{"compound": "Sr3PdSb3", "space_group": "C2/m", "system": "treated as non-magnetic", "method": "DFT-r2SCAN", "mass per unit volume [g/cm3]": 5.61, "E_coh [eV atom⁻¹]": 3.47, "electronic density of states at the Fermi level N(EF) [per eV per atom]": 0.312}